Calculated properties

Q: What does r2SCAN give for O vacancy with added Cl near the amorphous La2O3/amorphous SiO2 interface (0.5 Å into the amorphous La2O3 from interface 1) (remark: one site in one model; a metastable level in HSE06; includes a wider rearrangement of the stack; its depth differs with its charge; the same calculation in HSE06 missed its lab check)?
A: The transition level above valence band of amorphous La2O3 (+1/0) is 2.63 eV and the transition level above valence band of amorphous La2O3 (0/-1) is 2.23 eV.